{"compound": "Al2CuSbSe2", "space_group": "I-4m2", "method": "PET-MAD-S 1.6 (machine-learned potential)", "bulk modulus [GPa]": 60}
{"compound": "Na2GeN2", "space_group": "C2/m", "method": "PET-OMat-S+D3(BJ) (machine-learned potential)", "bulk modulus [GPa]": 42}
{"compound": "Zr6CSb", "space_group": "R-3", "method": "MACE-MPA-0 (machine-learned potential)", "bulk modulus [GPa]": 107}
{"compound": "AuFe4Tb", "space_group": "F-43m", "method": "PET-OMat-S (machine-learned potential)", "bulk modulus [GPa]": 117}